DFT results

wurtzite GaN with Gd on 16.7% of the cation sites ((0001) film at +2% biaxial strain, one quasi-random Ga40Gd8N48 cell) was studied in DFT (PBEsol) (remark: not checked against measurements), where its a-axis lattice constant equals 3.359 angstrom and its unit-cell edge c equals 5.187 angstrom. Within transition-state theory on optB88-vdW//r2SCAN+rVV10, the reaction WCl5 → WCl4* + Cl* on a-HfO$_{2}$ slab with 6.7 surface OH per nm² (1.19 nm² surface unit cell, gas-phase pressure of 10 Pa) (remark: r2SCAN+rVV10 missed its lab check on sticking probabilities; a higher saddle may lie on the way; includes a rearrangement of the surface; one patch of a glass that a learned potential made; other bonds change too; the product can fall back, so it assumes a further step that takes 1 s) is found to have a log10 of net reaction events per site per second at 150 °C, disregarding competing reactions of 4.1, a log10 of net reaction events per site per second at 250 °C, disregarding competing reactions of 3.9, a log10 of net reaction events per site per second at 350 °C, disregarding competing reactions of 3.6 and a log10 of net reaction events per site per second at 450 °C, disregarding competing reactions of 3.1.